cubic diamond (carbon), Al(C)-Al(C), lowest formation energy configuration for each q by DD-r2SCAN (remark: the pair may not be bound) → transition level above valence band (0/-1) 4.05 eV, pressure coefficient of the transition level's height above the valence band (0/-1) 10 meV/GPa, pressure coefficient of the transition level's depth below the conduction band (0/-1) -4 meV/GPa
hydroxylated monoclinic HfO2(001) surface with a bridging OH density of 7.6 nm⁻², reaction O-H* + MgCp2 → O-Mg(C5H5)* + CpH (first ligand exchange), 1.06 nm² surface cell by r2SCAN+rVV10 → zero-point correction to the activation barrier (from the adsorbed state) -0.12 eV, zero-point correction to the transition-state energy (relative to the separated reactants) -0.12 eV, zero-point correction to the adsorption energy before reaction 0.00 eV, zero-point correction to the reaction energy (from the separated reactants to the separated products) -0.03 eV
amorphous In-Ga-Zn oxide (In:Ga:Zn = 3:2:1), In atom (bonded to 4 O; to 5 O without the defect; 3.29 Å from the defect) at interstitial H (charge -1; as H on metal; nearest metals Zn at 1.7 Å, In at 2.0 Å, Ga at 3.0 Å, In at 3.3 Å and Zn at 3.4 Å) by HSE06 on r2SCAN geometries (remark: such values missed their lab check, which had only other elements; a learned potential made the glass; usually not the lowest form at this charge; includes a lasting rearrangement of the glass) → quadrupole coupling C_Q of ¹¹⁵In 312 MHz
amorphous In-Ga-Zn oxide (In:Ga:Zn = 1:3:6), Zn atom (bonded to 4 O; 3.07 Å from the defect) at an O vacancy holding one H (charge -1; as H on metal; the missing O was bonded to 1 In, 1 Ga and 2 Zn; nearest metals Zn at 1.6 Å, Zn at 1.8 Å, Ga at 2.2 Å, In at 2.3 Å and Zn at 2.6 Å) by r2SCAN (remark: such values missed their lab check; a learned potential made the glass; it may ionize in a larger cell; metals trap two of the electrons, and in HSE06 such forms are almost never as stable as charge +1) → quadrupole coupling C_Q of ⁶⁷Zn 14.0 MHz, field-gradient asymmetry η 0.57
amorphous In-Ga-Zn oxide (In:Ga:Zn = 1:2:1), O atom (bonded to 1 In, 1 Ga and 1 Zn; 3.24 Å from the defect) at an O vacancy (charge 0; the missing O was bonded to 1 In and 2 Ga; nearest metals Ga at 1.6 Å, In at 1.9 Å, Ga at 2.4 Å, Zn at 2.8 Å and In at 3.6 Å) by r2SCAN (remark: not checked against measurements; a learned potential made the glass; with the core hole its sign may differ) → initial-state O 1s binding-energy shift (relative to its element's mean in the defect-free film) 0.47 eV, initial-state O 1s binding-energy shift (relative to the same atom without the defect) 0.26 eV
amorphous In-Zn oxide (In:Zn = 1:2), Zn atom (bonded to 4 O; 3.57 Å from the defect) at an O vacancy holding two H (charge 0; as two H on metals; the missing O was bonded to 1 In and 3 Zn; nearest metals Zn at 1.8 Å, In at 1.8 Å, Zn at 2.2 Å, Zn at 2.7 Å and In at 3.2 Å) by r2SCAN (remark: such values missed their lab check; a learned potential made the glass) → quadrupole coupling C_Q of ⁶⁷Zn 26.7 MHz, field-gradient asymmetry η 0.57
ordered Hf0.5Zr0.5O2 [Pc], Cr(Hf), polar orthorhombic phase, Hf and Zr in alternate (001) planes, charge 0, spin 1, about C1 symmetry, nucleus: Cr with 6 O at 1.79 to 2.15 Å, part of the defect and with the most spin by DD-PBE0 on HSE06 geometries → net spin on the atom (in its Voronoi cell) 2.047 electrons
Cr-doped wurtzite GaN with Cr on 4.17% of cation sites, zero stress, single Ga46Cr2N48 SQS, homogeneous polarization switching via the nonpolar h-BN-like phase by PBEsol (remark: not checked against measurements) → switching barrier 428.5 meV per formula unit, energy of the reversed state relative to the start, with the dopants left in place 0.0 meV per formula unit
α-aluminum oxide, Cl(O)-Zr(Al), charge +1, spin 1/2, about C1 symmetry, nucleus: Zr with 5 O at 2.01 to 2.27 Å and 1 Cl at 2.39 Å, part of the defect and with the most spin by r2SCAN on HSE06 geometries (remark: hardly checked against measurements for such a metal; much of the isotropic part may be the PAW potential's error; the isotropic part is numerically unsure by about 3 MHz; the orbital term is left out, and may be large; the isotropic part lacks core polarization; in a test radical the isotropic part was over 25% off the all-electron value) → isotropic ⁹¹Zr hyperfine coupling a 119 MHz
solid Sr(hmds)2(tmeda), molecular crystal, space group C2/c, 2 formula units per primitive cell by r2SCAN-D4//rev-vdW-DF2 (remark: the same calculation in rev-vdW-DF2 missed its lab check on differences between like compounds) → static sublimation energy (no vibrations) 144.5 kJ/mol, sublimation enthalpy at 298 K (estimated as the static energy minus 2RT) 139.6 kJ/mol, D4 dispersion part of the static sublimation energy 94.3 kJ/mol
GaAs(110) with Ga–OH and As–H termination, one ligand per top-layer atom, etch step *Ga + *OH + HCl(g) → *Ga-Cl + H2O(g) (HCl turning OH into H2O), 1.35 nm² surface cell by rev-vdW-DF2//r2SCAN+rVV10 (remark: not checked against measurements; the surface is metastable, as it has a lower form) → reaction energy (from the separated reactants to the separated products) -0.77 eV, reaction energy (from the separated reactants to the adsorbed products, before desorption) -1.28 eV, desorption energy of the gaseous product 0.50 eV
β-gallium(III) oxide, Be(Ga)-Ca(Ga), charge 0, at a 6-fold site of Ga and a 4-fold site of Ga, C1 symmetry, atom: the defect's O, with 1 O, 1 Be, 1 Ga and 1 Ca as neighbours by r2SCAN → single-atom (Einstein) wavenumber (stiffest axis, with all other atoms held) 632 cm-1, single-atom (Einstein) wavenumber (middle axis, with all other atoms held) 440 cm-1, single-atom (Einstein) wavenumber (softest axis, with all other atoms held) 277 cm-1
carbon interstitial close to the amorphous HfO2/amorphous InGaZn4O7 interface, 1.7 Å into the amorphous InGaZn4O7 from interface 2, bonded to 3 O at charge +4, bonded to 2 O + 1 Zn at charge +2, Fermi level at the VBM of amorphous InGaZn4O7, against graphite by HSE06 (remark: one site in one model; not checked against measurements) → formation energy (charge +2) -2.86 eV
gaseous TaHF, name: fluorohydridotantalum by binary-encounter-Bethe (BEB) theory on G0W0 levels//ωB97X-D3(BJ) (remark: not checked against measurements; a ground state's spin is unsure) → total electron-impact ionization cross section at 50 eV 7.41 Å², total electron-impact ionization cross section at 70 eV 7.63 Å², total electron-impact ionization cross section at 100 eV 7.35 Å², total electron-impact ionization cross section at 200 eV 5.86 Å², total electron-impact ionization cross section at 500 eV 3.50 Å², total electron-impact ionization cross section at 1000 eV 2.14 Å²
reaction IrCl(CO)3* + Si* → Ir(CO)3* + SiCl* on Si-terminated IrSi(011) (axes b < a < c) precovered with 7.6 Si per nm², surface cell area 1.57 nm² by harmonic transition-state theory on RPBE//rev-vdW-DF2 (remark: an adsorbed state may be short-lived; it may split as it lands; the path may rise further; only an estimate, as no saddle converged; may be too fast, as any rise to the separated fragments isn't counted) → log10 of the forward rate constant in s⁻¹ (200 °C, per site at unit coverages) 5.1, log10 of the forward rate constant in s⁻¹ (300 °C, per site at unit coverages) 6.4, log10 of the forward rate constant in s⁻¹ (400 °C, per site at unit coverages) 7.4
Sb_5 on clean β-Si3N4(0001), before reaction with the surface by PBEsol (remark: the same calculation in r2SCAN+rVV10 missed its lab check; the surface is metastable, as it has a lower form) → energy of the heaped or upright form less the flat-lying form 0.84 eV